DFT results

When CsBH2F2 (space group P-4m2, tetragonal) (Pmm2 order with 0% unlike pairs) is calculated with rSCAN, the theoretical band gap is 6.08 eV.

We ran DFT (PBEsol) on intermetallic PtCu3 (space group Pmm2, orthorhombic) and found that its reflectance at 589 nm is 61.97 %, its refractive index at 589 nm is 2.539, its extinction coefficient at 589 nm is 3.766 and its extinction coefficient at 193 nm is 1.671.

We ran DFT (PBEsol) on AlSn2TaO6 (space group Fm-3m) and found that its energy of formation is -2.23 eV per atom.

We ran mBEEF on ScInSeTe2 (space group R-3m) and found that its density of states within about 0.2 eV of the Fermi level is 0.158 states/eV per atom.